Calculated properties

According to r2SCAN, orthorhombic InSb in No. 51 has a theoretical density of 7.02 g cm⁻³, an E_compound − E_competing phases of 264 meV/atom, a cohesive energy of 2.46 eV/atom and an electronic DOS g(EF) of 0.42 per eV per atom. Experiment gives InSb (F-43m) a cohesive energy of 2.78 eV per atom (enthalpy of atomisation). Experiment gives InSb (cubic -43m, F-43m) a density of 5770 kg/m³. According to r2SCAN+rVV10, orthorhombic Ac2S4SeTi in No. 26 has a theoretical density of 6.18 g cm⁻³ and a cohesive energy of 5.56 eV/atom. According to r2SCAN, triclinic Ba2K2O12W3 in No. 1 has a theoretical density of 4.66 g cm⁻³ and a cohesive energy of 6.00 eV/atom. At the r2SCAN level, tetragonal FLuO in No. 129 shows a theoretical density of 8.92 g cm⁻³, an E_compound − E_competing phases of 113 meV/atom and a cohesive energy of 6.72 eV/atom. At the r2SCAN level, rhombohedral CaCsH3O3 in No. 161 shows a theoretical density of 3.48 g cm⁻³, an E_compound − E_competing phases of 13 meV/atom and a cohesive energy of 4.06 eV/atom. At the r2SCAN level, orthorhombic CuF4Li2 in No. 64 shows a theoretical density of 3.41 g cm⁻³, an E_compound − E_competing phases of 42 meV/atom and a cohesive energy of 4.06 eV/atom. According to r2SCAN, tetragonal Co2Rb2S4Zn in No. 134 has a theoretical density of 3.87 g cm⁻³, an E_compound − E_competing phases of 46 meV/atom and a cohesive energy of 3.59 eV/atom. At the r2SCAN+rVV10 level, rhombohedral F9Rb3Ru2 in No. 160 shows a theoretical density of 4.74 g cm⁻³, an E_compound − E_competing phases of 82 meV/atom and a cohesive energy of 4.17 eV/atom.